DFT results

| crystal | system | functional | remark | result |
|---|---|---|---|---|
| MnCl2(10-14) | reaction Mn(py)* + pyridine(g) → Mn(py)2* (py = pyridine) at a top Mn atom (originally bonded to 5 Cl), 1.58 nm² cell | rev-vdW-DF2//r²SCAN+rVV10 | not checked against measurements; a state may be metastable | energy of reaction for ligand uptake -0.49 eV |
| threefold-coordinated Ga atom with one dangling bond and three N neighbours, near the interface between SiO2 and the polar faces of GaN | 0.7 Å into the GaN from interface 1, the Ga face, (0001), of GaN against SiO2, total charge +1, reaction: Ga-H + H on an anion → bare Ga + H2 | HSE06 + transition-state theory with a kT/h prefactor | one path at one site in one model; an end point may not be fully relaxed; not checked against measurements | order of magnitude, log10(k/s⁻¹), of the forward rate with zero-point vibrational energy correction at 125 °C 7.0; order of magnitude, log10(k/s⁻¹), of the forward rate with zero-point vibrational energy correction at 400 °C 9.7 |